r2SCAN run on Au2Cu3O6 (C2, monoclinic) finished: maximum altermagnetic spin splitting = 0.27 eV, mean altermagnetic spin-splitting energy ⟨ΔE⟩ = 0.055 eV, stabilization energy of the best altermagnetic state over the best non-altermagnetic state = 9.5 meV per magnetic atom